Simulation summary

We ran PBE on In4Ga2P3As3 [Cm] and found that its formation energy is -0.26 eV/atom.

When lead sulfite [P21/m] is calculated with PBEsol, the formation energy is -1.36 eV/atom. Experiment gives PbSO3 (phase not stated) a formation enthalpy of -669.9 kJ/mol, or -1.389 eV/atom (298 K).

When Al5Mo [P6322] is calculated with WC (remark: doubtful: it includes the strain energy of another functional's geometry), the formation energy is -0.24 eV/atom.

When Ti3ZrSi4 [Pm] is calculated with PBE, the formation energy is -0.79 eV/atom.

When ZnHgS2 [P3m1] is calculated with SevenNet-l3i5 (machine-learned potential), the formation energy is -0.43 eV/atom.

We ran r2SCAN on BaMnAsBi [I4/mmm] (remark: doubtful: it includes the strain energy of another functional's geometry) and found that its formation energy is -0.89 eV/atom.

We ran PBEsol on NiAs-type SnCu [P63/mmc] and found that its formation energy is 0.00 eV/atom.

We ran PBEsol on iron palladium [P63/mmc] and found that its formation energy is 0.04 eV/atom.

When Hf2SiC3 [Cm] is calculated with PBEsol, the formation energy is 0.24 eV/atom.

When NbCuO3 [R-3] is calculated with SevenNet-0 (machine-learned potential), the formation energy is -1.80 eV/atom.

When a sheet of Ti2Te3S is calculated with SevenNet-0 (machine-learned potential), the formation energy is -0.88 eV/atom.

We ran LAK on Pb6SSe2Te3 [C2/m] (remark: doubtful: it includes the strain energy of another functional's geometry) and found that its formation energy is -0.57 eV/atom.

We ran PBEsol on Zn3SeTe2 [C2221] and found that its formation energy is -0.48 eV/atom.

We ran PBEsol on LaAlO3 [Cmcm] and found that its formation energy is -3.37 eV/atom. In experiments on La2Al2O6 (R-3c), the formation enthalpy is -3588 kJ/mol (298 K).

When MnCo3Ge2 [Pnma] is calculated with PBE, the formation energy is -0.14 eV/atom.

We ran PBE on ZrHf4N5 [I4/mmm] and found that its formation energy is -1.74 eV/atom.